DFT results

PBE0-D3(BJ)/SMD//B3LYP-D4 run on the aqueous cleavage of the Ge-O bond of GeF3-OSi(OH)3 (a cluster model of a silicate of Ge) by HCl, 3 further explicit waters, etchant at 1 mol/L, its parts already together, associative path (remark: this method missed its lab check; no saddle was found, so a constrained structure stands in for it) finished: ΔG of TS1 for Ge-Cl bond formation at 25 °C with respect to the separate reactants = 16.8 kJ mol⁻¹
r2SCAN-D4/SMD//B3LYP-D4 run on aqueous peracetic acid oxidation of Si–H in Si(SiH₃)₂(OH)-H with HF present, a cluster model of Si, stepwise oxidation mechanism, with 3 additional explicit waters, etchant as a preformed complex at 1 M (remark: this method missed its lab check; in ωB97M-V/SMD it lies below a neighboring minimum, so is no barrier from that side) finished: Gibbs energy of activation for TS1 measured from the separated reactants (Si-O formation and H transfer, 25 °C) = 51.0 kJ mol⁻¹